First-principles data

RPBE//r2SCAN+rVV10 predicts that the reaction SnH4(g) → SnH3* + H* (dissociative adsorption) at two top atoms that surface each other across a trough (bare Si and bare Si) on otherwise H-covered Si(110) (1.25 nm² cell) (remark: not checked against measurements) has a pre-reaction adsorption energy, negative when bound of 0.14 eV and a reaction energy relative to the separated reactants of -2.11 eV.